{"compound": "orthorhombic PtSi", "system": "(001) slab, 12.0 Å thick film", "method": "DFT (LDA)", "remark": "doubtful: it includes the strain energy of another functional's geometry", "surface formation energy [J/m2]": 1.80}
{"compound": "rock salt SbSn", "system": "(001) slab, 6.1 Å thick film", "method": "SevenNet-l3i5 (machine-learned potential)", "surface formation energy [J/m2]": 0.12}
{"compound": "orthorhombic NiGe", "space_group": "Pnma", "system": "(100) surface, 10.6 Å film", "method": "DFT-PBEsol", "surface formation energy [J/m2]": 2.02}
{"compound": "ordered ZnSe0.5Te0.5", "space_group": "P3m1", "system": "(11-20) slab, 6.1 Å thick film", "method": "WC", "remark": "doubtful: it includes the strain energy of another functional's geometry", "surface formation energy [J/m2]": 0.30}
{"compound": "HfZrN2", "space_group": "P4/mmm", "system": "(110) surface, 9.1 Å film", "method": "DFT-PBE", "surface formation energy [J/m2]": 1.45}
{"compound": "ordered Ga0.5Al0.5P0.5Sb0.5", "space_group": "P3m1", "system": "(11-20) slab, 4.1 Å thick film", "method": "PBEsol+D3(BJ)", "remark": "doubtful: it includes the strain energy of another functional's geometry", "surface formation energy [J/m2]": 0.71}
{"compound": "AuCoIn4", "space_group": "R-3m", "system": "(11-20) slab, 9.1 Å thick film", "method": "DFT-PBE", "surface formation energy [J/m2]": 0.72}
{"compound": "AlAsBa2", "space_group": "Amm2", "system": "(010) slab, 12.7 Å thick film", "method": "DFT-PBE", "surface formation energy [J/m2]": 0.61}
{"compound": "hcp Hf", "space_group": "P6_3/mmc", "system": "(0001) slab, 7.6 Å thick film", "method": "DFT-PBE", "surface formation energy [J/m2]": 1.79}
{"compound": "ordered Hf0.5Ti0.5GeSi", "space_group": "F222", "system": "(110) slab, 6.5 Å thick film", "method": "DFT (r2SCAN)", "remark": "doubtful: it includes the strain energy of another functional's geometry", "surface formation energy [J/m2]": 1.54}
{"compound": "Al3As2P", "space_group": "P3m1", "system": "(11-20) slab, 6.0 Å thick film", "method": "PET-OMat-S (machine-learned potential)", "surface formation energy [J/m2]": 0.79}
{"compound": "MnFe2Co2", "space_group": "Immm", "system": "(001) surface, 12.3 Å film", "method": "MEAM (force field)", "surface formation energy [J/m2]": 2.23}